formula  symmetry  case  functional  remark  result  experiment
tetragonal Au2GeP4Sn  I-42m, tetragonal  -  PBEsol  -  density of states N(E) averaged over approximately EF ± 0.2 eV 0.372 states/eV per atom  -
monoclinic CrPTe3  C2/m, monoclinic  -  r2SCAN  -  density of states N(E) averaged over approximately EF ± 0.2 eV 0.342 states/eV per atom; degree of spin polarisation around EF 14.72 %; largest single-site spin moment (m_max) 3.180 μ_B  -
tetragonal Mo4W5  I4/mmm, tetragonal  -  PBEsol  -  density of states N(E) averaged over approximately EF ± 0.2 eV 0.515 states/eV per atom  -
Nb3Ag2  P63/mmc  -  LDA  -  density of states N(E) averaged over approximately EF ± 0.2 eV 0.867 states/eV per atom  -
monoclinic GePdSe4  P2/m, monoclinic  -  MS1  -  density of states N(E) averaged over approximately EF ± 0.2 eV 0.084 states/eV per atom  -
tetragonal Hg8Mg  I4/mmm, tetragonal  -  r2SCAN  -  density of states N(E) averaged over approximately EF ± 0.2 eV 0.313 states/eV per atom  -
tetragonal Ir4NiRh5  P4/mmm, tetragonal  -  PBEsol  -  density of states N(E) averaged over approximately EF ± 0.2 eV 1.218 states/eV per atom  -
trigonal Nb2Ru  P-3m1, trigonal  -  LDA (VWN)  -  density of states N(E) averaged over approximately EF ± 0.2 eV 0.497 states/eV per atom  -
PtNi2In4  R-3m  +1.5% uniaxial strain along [0001]  r2SCAN  -  density of states N(E) averaged over approximately EF ± 0.2 eV 0.515 states/eV per atom; strain energy Es 0.566 meV/atom; uniaxial stress σ (positive in tension) 0.660 GPa  -
Sn4N  Cmce  -  r2SCAN  -  density of states N(E) averaged over approximately EF ± 0.2 eV 0.371 states/eV per atom  -
L12 FePt3  Pm-3m  +1.6% uniaxial strain along [111]  r2SCAN  not the ground state  density of states N(E) averaged over approximately EF ± 0.2 eV 0.758 states/eV per atom; avg. Fermi velocity vF 4.145 10⁵ m/s; degree of spin polarisation around EF -26.10 %; largest single-site spin moment (m_max) 3.517 μ_B; strain energy Es 3.315 meV/atom; uniaxial stress σ (positive in tension) 4.537 GPa  unstrained FePt3 (Pm-3m): ordered moment 3.3 μB (for Fe)
tetragonal As3Pd4SbSr2  P-4m2, tetragonal  -  r2SCAN  -  density of states N(E) averaged over approximately EF ± 0.2 eV 0.492 states/eV per atom  -
Ti2S3Te  P3m1  at 4 GPa  HSE12s  -  density of states N(E) averaged over approximately EF ± 0.2 eV 0.241 states/eV per atom  -
tetragonal Co4Ga2MgV  P4/mmm, tetragonal  -  vdW-DF-cx  -  density of states N(E) averaged over approximately EF ± 0.2 eV 0.797 states/eV per atom; degree of spin polarisation around EF 45.80 %; largest single-site spin moment (m_max) 0.272 μ_B  -
rhombohedral Ag2Br6Mo  R-3, rhombohedral  uniaxial strain ∥ [11-20]: +1%, transverse dimensions constant  rev-vdW-DF2  -  density of states N(E) averaged over approximately EF ± 0.2 eV 0.524 states/eV per atom; degree of spin polarisation around EF 99.87 %; largest single-site spin moment (m_max) 1.774 μ_B; strain energy Es 0.237 meV/atom; uniaxial stress σ (positive in tension) 0.406 GPa  -
inverse Heusler CoFe2Ge  -  -  MS-B86bl  -  density of states N(E) averaged over approximately EF ± 0.2 eV 0.407 states/eV per atom; avg. Fermi velocity vF 4.186 10⁵ m/s; degree of spin polarisation around EF 42.84 %; largest single-site spin moment (m_max) 2.701 μ_B  -